DFT results

[optB86b-vdW] antiparallel bilayer of Sb2Te3 midway between AbCaB CbAcB and AbCaB AcBaC stacking, stacking notation starts at the bottom, capitals mark anions (remark: not checked against measurements; sensitive to the choice of valence shells): energy relative to AbCaB CbAcB stacking = 35.82 meV per unit cell, interlayer spacing between the facing atomic planes = 3.064 Å